Compound; Symmetry; Case; Theory; Result
CeGaO3; Pnma; -; DFT-PBEsol; total magnetic moment per atom 0.20 μ_B/atom
CaZnP (100); C2/m, #12; 9.6 Å thick film; DFT-r2SCAN; E_vac − EF 3.21 eV
Nb2CN (11-20); P3m1, #156; 4.6 Å thick film; DFT-r2SCAN; surface formation energy 2.81 J m-2
stannite Cu2HgSiTe4; I-42m, #121; indium dopant on a copper site, substitution level 1/8; MACE-MPA-0 (machine-learned potential); substitution energy E_sub 0.39 eV
Cu2TeBr6; R-3, #148; -; PET-MAD-S 1.6+D3(BJ) (machine-learned potential); "Hill-averaged shear modulus GH 8.46 GPa; E_Hill 21.71 GPa; c11 41.65 GPa; c12 16.13 GPa; c13 6.55 GPa; c33 20.71 GPa"
ScZr6N8; Fm-3m, #225; neutral nitrogen-site vacancy (5-fold site), supercell size: 30 atoms; DFT-r2SCAN; average DOS within approximately ±0.4 eV of the Fermi level 0.189 states/eV per atom
Sr2Rh5Zn5; Pmmm, #47; -; DFT-r2SCAN; average DOS within approximately ±0.4 eV of the Fermi level 0.560 states/eV per atom
Pt4In (001); Imma, #74; 6.9 Å thick film; DFT-HSE06; calculated energy gap 0.00 eV